First-principles data

PH2F3 (Cmcm) | HSE06+D3 (remark: doubtful: two programs disagree under rVV10) | cell length a 5.767 Å | unit cell dimension b 7.894 Å
AlMn3Cr2 (P4/mmm), +1.5% biaxial strain parallel to (001) | MS-B86bl | density of states N(E) averaged over approximately EF ± 0.2 eV 0.443 states/eV per atom | E_strain 6.389 meV/atom | average in-plane normal stress (+ tensile, − compressive) 6.540 GPa
Al3PAs2 (I-4m2), +0.8% biaxial strain in the (110) plane | DFT-PBEsol | atomic volume 22.2 Å³ per atom
Nb3ZrC3 (R3m) | DFT-PBEsol (remark: without LO-TO splitting) | top zone-centre optical mode 673 cm^-1
orthorhombic lanthanum yttrium oxide, (001) biaxial strain, ε∥ = +2.4%, ε⊥ = 0 | DFT-r2SCAN | static dielectric constant κ 42.9 [observed: LaYO3 (Pnma): static permittivity = 29 (film, La2O3 and Y2O3 combined 1:1)]
AlAgMg4 (I422) | PET-OMAD-S (machine-learned potential) | E_form -0.08 eV/atom
TiNi (nitinol) (P4/nmm) | DFT-r2SCAN | lowest Γ-point phonon frequency excluding acoustic modes (imaginary reported as negative) 148.7 cm^-1
Zr2CP (P4/mmm) | DFT-PBEsol | density of states N(E) averaged over approximately EF ± 0.4 eV 0.323 states/eV per atom | Hill-averaged shear modulus GH 119.5 GPa | modulus of elasticity (Hill average) 293.2 GPa | maximum phonon frequency at Γ (simulation cell) 452.0 cm^-1 | ZrC–ZrP mixing energy (Fm-3m endmembers as reference) 253.4 meV/atom | Poisson's ratio νH in the Hill approximation 0.227
InPdMg4 (I422) | rMS-RPBEl | density of states N(E) averaged over approximately EF ± 0.2 eV 0.332 states/eV per atom
KLiZn3O4 (Cm) | DFT-PBEsol | static dielectric constant κ 11.4
ScRbC2O6 (R-3) | DFT (LDA) (remark: doubtful: it includes the strain energy of another functional's geometry) | E_form -2.41 eV/atom
Cu2CdGeTe2Se2 (C2) | PET-OMAD-S (machine-learned potential) | Hill-averaged shear modulus GH 20.44 GPa | modulus of elasticity (Hill average) 54.71 GPa | Poisson's ratio νH in the Hill approximation 0.338 | longitudinal wave speed cL in a polycrystal 3.742 km s⁻¹ | transverse acoustic velocity vT in polycrystalline form 1.851 km s⁻¹ | Debye temperature ΘD from the average sound velocity 210.9 K
CuAuBa2As2 (Amm2) | DFT-r2SCAN | atomic volume 26.5 Å³ per atom
AuCoSr2N (P4/mmm) | PBEsol+DMFT | highest long-lived on-site d-electron moment in the paramagnetic (PM) phase 0.826 μ_B | largest equal-time local magnetic moment of any d shell 1.675 μ_B | quasiparticle mass renormalisation 2.112
HfMgN2 (I4_1/amd) | DFT (LDA) | atomic volume 10.7 Å³ per atom
BaIn2 (Imma), -0.75% biaxial strain in the (001) plane | DFT-PBEsol | theoretical band gap 0.00 eV